Calculated properties

Compound; Symmetry; Case; Theory; Remark; Ionization energy [eV]
BiSbTe3; R3m, #160; atomically thin sheet, 3 layers; PBE+D3; doubtful; 4.7
Ga3PAs2; P63mc, #186; (10-10) slab, 6.8 Å film; HSE06@PBE; -; 5.4
K2RhF6 (potassium hexafluororhodate(IV)); -; film, in (10-10) orientation,, about 10 Å thick; DFT-r2SCAN; -; 5.7
GaAlN2; Cm; (010) surface, 4.8 Å film; HSE06@PBE; -; 6.3
AlBN2; Cm, #8; (010) slab, 5.4 Å film; DFT-PBEsol; -; 5.1
ordered In0.5Ga0.5P0.5As0.5; R3m, #160; (11-20) slab, 6.2 Å film; HSE06@PBE; -; 5.5
NbVO5; Cm, #8; (010) slab, 7.5 Å film; DFT-PBE; -; 7.0
ordered Ga0.8Al0.2P; I-4, #82; (100) slab, 8.7 Å film; DFT-PBE; -; 4.6
ordered PbS0.5Se0.5; R3m, #160; (11-20) slab, 4.2 Å film; HSE06@PBE; -; 5.2
ordered InSe0.625S0.375; -; atomically thin sheet; HSE03; -; 6.4
Sr2MgWO6; I4/m; (100) surface, 8.3 Å film; DFT (LDA); -; 5.3
BN (boron nitride); -; film, in (110) orientation,, about 9 Å thick; MS2; -; 6.8
BiSbSeS2; -; sheet; DFT-HSE06; -; 6.2
CsNC; Amm2, #38; (010) slab, 17.2 Å film; DFT-r2SCAN; -; 6.0
hexagonal-diamond Ge; P63/mmc; (0001) surface, 10.1 Å film, hydrogen-capped; rSCAN; -; 4.6
ordered PbSe0.5Te0.5; R-3m, #166; (11-20) slab, 4.4 Å film; DFT-HSE06; -; 5.1